Formula & Symmetry & Functional & Remark & Density of states within about 0.4 eV of the Fermi level [states/eV per atom] & Spin polarisation near the Fermi level [%] & Largest spin moment on one atom [μB] \\
\hline
tetragonal CoPd4Fe3 & I4/mmm, #139 & HISS & doubtful: the run may have ended in a false, metastable or unconverged electronic or spin state & 0.329 & -44.53 & 3.523 \\